First-principles data

| compound | space group | system | functional | result |
|---|---|---|---|---|
| Ba3Zn5In2O11 | F-43m | - | an optimally tuned hybrid with spin-orbit coupling | calculated bandgap energy 4.00 eV |
| MgGa2SiN4 | Pmn2_1 | elements: metals | r²SCAN | E_form of the lowest-energy stoichiometric antisite pair 0.56 eV |
| Sr8Ca15ScSb16 | Cm | - | HSE06 | calculated bandgap energy 0.53 eV |
| V2SiO4 | Pnma | neutral v_{Si} defect | r²SCAN | total magnetic moment change ΔM upon vacancy formation 2 Bohr magnetons |